F in place of one N atom in the top plane of the TiN(100) surface, F relaxes off the site; rev-vdW-DF2 (remark: this method missed its lab check on pure metals); substitution energy (F taken from gaseous HF minus ½ H2, N returned to gaseous NH3 minus 3/2 H2) 0.38 eV; ΔE_seg (this site minus the equivalent site at 4.3 Å depth) -1.36 eV
substitutional Mo at the Si site 1.4 Å below the Si-terminated (011) surface of MnP-type RhSi, axes b < a < c; rev-vdW-DF2 (remark: this method missed its lab check on pure metals; a whole plane shifted sideways, so it may depend on the slab's size); substitution energy of Mo for Si relative to bulk Mo and bulk Si 3.09 eV
In in place of one Al atom 2.4 Å below the Al(111) surface; r2SCAN+rVV10 on rescaled rev-vdW-DF2 geometries (remark: the same calculation in rev-vdW-DF2 missed its lab check on pure metals); E_subst for In replacing Al, with μ(In) = E(InH3, gas) − (3/2)E(H2, gas) and μ(Al) = E(solid Al) per atom -1.26 eV; ΔE_seg (this site minus the equivalent site at 4.7 Å depth) -0.04 eV
titanium replacing one molybdenum atom 2.4 Å beneath the silicon-terminated (10-11) face of hexagonal MoSi2; r2SCAN+rVV10 on rescaled rev-vdW-DF2 geometries (remark: the same calculation in rev-vdW-DF2 missed its lab check on pure metals); substitution energy of Ti for Mo relative to bulk Ti and bulk Mo -0.08 eV; ΔE_seg (this site minus the equivalent site at 4.6 Å depth) 0.19 eV
Ir(100) with one top-layer Ir atom replaced by Co; rev-vdW-DF2 (remark: this method missed its lab check on pure metals; the real surface reconstructs, unlike this one); substitutional formation energy referenced to ferromagnetic solid Co and to solid Ir 0.05 eV; ΔE_seg (this site minus the equivalent site at 3.8 Å depth) -0.15 eV
Mo in place of one Ta atom 4.0 Å below the Al-terminated Al3Ta(110) surface; RPBE on rescaled rev-vdW-DF2 geometries (remark: the same calculation in rev-vdW-DF2 missed its lab check on pure metals); substitution energy of Mo for Ta relative to bulk Mo and bulk Ta -0.01 eV
C in place of one Ti atom 2.2 Å below the Ti(0001) surface; RPBE on rescaled rev-vdW-DF2 geometries (remark: the same calculation in rev-vdW-DF2 missed its lab check on pure metals; magnetic, but relaxed without spin; a whole plane shifted sideways, so it may depend on the slab's size; metastable, as a structure with a displaced host atom lies over 1 eV lower); formation energy of substitutional C at the Ti site with respect to CH4(g) − 2 H2(g) and Ti(s) 2.39 eV
Rh(111) with one top-layer Rh atom replaced by Br, Br relaxes off the site; rev-vdW-DF2 (remark: this method missed its lab check on pure metals; metastable, as the impurity lies lower away from the site); ΔE for host + HBr(g) → host with Br replacing one Rh + ½ H2(g) + Rh(s) -0.37 eV; ΔE_seg (this site minus the equivalent site at 4.3 Å depth) -3.47 eV
WSi2(112) (tetragonal, Si termination) with Ge on one top-plane Si site; RPBE on rescaled rev-vdW-DF2 geometries (remark: the same calculation in rev-vdW-DF2 missed its lab check on pure metals); substitution energy of Ge for Si relative to bulk Ge and bulk Si -0.21 eV; ΔE_seg (this site minus the equivalent site at 4.4 Å depth) -0.95 eV
B substituting for one Ti atom 0.6 Å beneath the Si/Ti-terminated (131) surface of C54 TiSi2, axes a < b < c, B relaxes off the site; RPBE on rescaled rev-vdW-DF2 geometries (remark: the same calculation in rev-vdW-DF2 missed its lab check on pure metals; metastable, as a structure with a displaced host atom lies over 1 eV lower); E_subst for B replacing Ti, with μ(B) = E(BH3, gas) − (3/2)E(H2, gas) and μ(Ti) = E(solid Ti) per atom 2.81 eV
Nb(110) slab with a single Br-for-Nb substitution at 4.6 Å depth; rev-vdW-DF2 (remark: this method missed its lab check on pure metals); ΔE for host + HBr(g) → host with Br replacing one Nb + ½ H2(g) + Nb(s) 1.42 eV
substitutional C at the Ni site 1.4 Å below the Al-terminated NiAl(100) surface, C relaxes off the site; RPBE on rescaled rev-vdW-DF2 geometries (remark: the same calculation in rev-vdW-DF2 missed its lab check on pure metals; the clean slab may be magnetic); substitutional defect formation energy E_f (μ_C from gas-phase CH4 minus 2 H2, μ_Ni from the ferromagnetic elemental solid) 2.33 eV
platinum in place of an palladium atom in amorphous Pd78Cu6Si16, mean over sites; PBEsol on r2SCAN geometries (remark: not checked against measurements; a learned potential made the glass); E_sub with μ_Pt and μ_Pd set to the bulk elements 0.03 eV
CoSi(100) slab with one Ge atom substituted at the Si site 0.6 Å below its Co/Si-terminated surface; rev-vdW-DF2 (remark: this method missed its lab check on pure metals; the clean slab may be magnetic); substitution energy of Ge for Si relative to bulk Ge and bulk Si 0.51 eV
Pt substituting for one Si atom at a depth of 3.1 Å in Si-terminated PtSi(011), axes b < a < c; BEEF-vdW on rescaled rev-vdW-DF2 geometries (remark: the same calculation in rev-vdW-DF2 missed its lab check on pure metals); substitution energy of Pt for Si relative to bulk Pt and bulk Si 1.01 eV; ΔE_seg (this site minus the equivalent site at 5.1 Å depth) 0.00 eV
Sb in place of one Ru atom 4.3 Å below the Al-terminated RuAl(100) surface; BEEF-vdW on rescaled rev-vdW-DF2 geometries (remark: the same calculation in rev-vdW-DF2 missed its lab check on pure metals); E_subst for Sb replacing Ru, with μ(Sb) = E(SbH3, gas) − (3/2)E(H2, gas) and μ(Ru) = E(solid Ru) per atom 0.33 eV
C substituting for one Al atom at a depth of 2.1 Å in Al/Co-terminated CoAl(110), C relaxes off the site; BEEF-vdW on rescaled rev-vdW-DF2 geometries (remark: the same calculation in rev-vdW-DF2 missed its lab check on pure metals); formation energy of substitutional C at the Al site with respect to CH4(g) − 2 H2(g) and Al(s) 4.30 eV; ΔE_seg (this site minus the equivalent site at 4.1 Å depth) -0.83 eV
Ta substituting for one Si atom at a depth of 3.2 Å in Si-terminated Mo3Si(110); r2SCAN+rVV10 on rescaled rev-vdW-DF2 geometries (remark: the same calculation in rev-vdW-DF2 missed its lab check on pure metals); substitution energy of Ta for Si relative to bulk Ta and bulk Si 1.84 eV
Co/Si-terminated CoSi2(110) with one Si atom in the outermost plane replaced by Al; RPBE on rescaled rev-vdW-DF2 geometries (remark: the same calculation in rev-vdW-DF2 missed its lab check on pure metals); substitution energy of Al for Si relative to bulk Al and bulk Si 0.03 eV; ΔE_seg (this site minus the equivalent site at 3.8 Å depth) -0.01 eV
W on Ta's site in amorphous TaB2, mean over sites; RPBE on r2SCAN geometries (remark: not checked against measurements; a learned potential made the glass); E_sub with μ_W and μ_Ta set to the bulk elements 1.05 eV
substitutional O at the Si site 0.4 Å below the Sc-terminated ScSi(010) surface, axes c < a < b, O relaxes off the site; BEEF-vdW on rescaled rev-vdW-DF2 geometries (remark: the same calculation in rev-vdW-DF2 missed its lab check on pure metals; metastable, as a structure with a displaced host atom lies lower); substitution energy of O for Si (O referenced to gas-phase H2O minus H2, Si to solid Si) -0.54 eV; ΔE_seg (this site minus the equivalent site at 5.4 Å depth) -0.70 eV
Al in place of one Ti atom 1.3 Å below the Al-terminated γ-TiAl(110) surface, indices of the four-atom cell; BEEF-vdW on rescaled rev-vdW-DF2 geometries (remark: the same calculation in rev-vdW-DF2 missed its lab check on pure metals); substitution energy of Al for Ti relative to bulk Al and bulk Ti -0.07 eV; ΔE_seg (this site minus the equivalent site at 4.2 Å depth) -0.17 eV
As substituting for one Mo atom 2.3 Å beneath the stepped Mo(321) surface; BEEF-vdW on rescaled rev-vdW-DF2 geometries (remark: the same calculation in rev-vdW-DF2 missed its lab check on pure metals); E_subst for As replacing Mo, with μ(As) = E(AsH3, gas) − (3/2)E(H2, gas) and μ(Mo) = E(solid Mo) per atom -0.08 eV; ΔE_seg (this site minus the equivalent site at 4.0 Å depth) 0.11 eV
Zr substituting for one Ni atom at a depth of 0.3 Å in Ni/Si-terminated NiSi(111), axes b < a < c, Zr relaxes off the site; RPBE on rescaled rev-vdW-DF2 geometries (remark: the same calculation in rev-vdW-DF2 missed its lab check on pure metals; a host atom moved far off its site); incorporation energy of Zr in place of Ni with respect to crystalline Zr and ferromagnetic crystalline Ni -0.19 eV
substitutional Rh at the Cu site 1.0 Å below the Al-terminated θ-CuAl2(001) surface; RPBE on rescaled rev-vdW-DF2 geometries (remark: the same calculation in rev-vdW-DF2 missed its lab check on pure metals); substitution energy of Rh for Cu relative to bulk Rh and bulk Cu -1.87 eV; ΔE_seg (this site minus the equivalent site at 3.5 Å depth) -0.11 eV
substitutional Ti at the Ni site 3.8 Å below the Si-terminated NiSi2(111) surface; rev-vdW-DF2 (remark: this method missed its lab check on pure metals; a whole plane shifted sideways, so it may depend on the slab's size); incorporation energy of Ti in place of Ni with respect to crystalline Ti and ferromagnetic crystalline Ni 1.79 eV
Al in place of one Ti atom 3.1 Å below the Si/Ti-terminated TiSi(210) surface, axes b < c < a; rev-vdW-DF2 (remark: this method missed its lab check on pure metals); substitution energy of Al for Ti relative to bulk Al and bulk Ti 2.48 eV; ΔE_seg (this site minus the equivalent site at 5.1 Å depth) -0.22 eV
Sb substituting for one Si atom in the outermost atomic layer of Si-terminated ZrSi2(021), axes c < a < b; rev-vdW-DF2 (remark: this method missed its lab check on pure metals); E_subst for Sb replacing Si, with μ(Sb) = E(SbH3, gas) − (3/2)E(H2, gas) and μ(Si) = E(solid Si) per atom -2.25 eV; ΔE_seg (this site minus the equivalent site at 5.6 Å depth) -2.03 eV
Sb substituting for one Ru atom 3.9 Å beneath the stepped Ru(10-15) surface; rev-vdW-DF2 (remark: this method missed its lab check on pure metals); E_subst for Sb replacing Ru, with μ(Sb) = E(SbH3, gas) − (3/2)E(H2, gas) and μ(Ru) = E(solid Ru) per atom -0.56 eV
P in place of one W atom in the top plane of the W(100) surface; BEEF-vdW on rescaled rev-vdW-DF2 geometries (remark: the same calculation in rev-vdW-DF2 missed its lab check on pure metals; metastable, as the impurity lies lower away from the site); E_subst for P replacing W, with μ(P) = E(PH3, gas) − (3/2)E(H2, gas) and μ(W) = E(solid W) per atom -2.08 eV; ΔE_seg (this site minus the equivalent site at 4.6 Å depth) -3.77 eV
Pd(100) slab with a single P-for-Pd substitution at 1.9 Å depth, P relaxes off the site; r2SCAN+rVV10 on rescaled rev-vdW-DF2 geometries (remark: the same calculation in rev-vdW-DF2 missed its lab check on pure metals); E_subst for P replacing Pd, with μ(P) = E(PH3, gas) − (3/2)E(H2, gas) and μ(Pd) = E(solid Pd) per atom -1.68 eV; ΔE_seg (this site minus the equivalent site at 3.9 Å depth) -0.47 eV
Ta substituting for one Si atom in the outermost atomic layer of Si-terminated TaSi2(10-12); BEEF-vdW on rescaled rev-vdW-DF2 geometries (remark: the same calculation in rev-vdW-DF2 missed its lab check on pure metals); substitution energy of Ta for Si relative to bulk Ta and bulk Si 2.15 eV; ΔE_seg (this site minus the equivalent site at 4.2 Å depth) 0.31 eV